Calculated properties

* HfZrV2Si4 (Pmm2), at 5 GPa: r2SCAN cell length a 3.525 angstrom, lattice constant b 7.240 angstrom, cell length c 4.744 angstrom, calculated density 6.638 g/cm³, nearest-neighbor distance averaged over all atoms 2.511 angstrom, shortest Si–X distance (X in the first shell) 2.437 angstrom
* PtCu5 (Cmmm): r2SCAN density of states N(E) averaged over approximately E_F ± 0.2 eV 0.292 states/eV per atom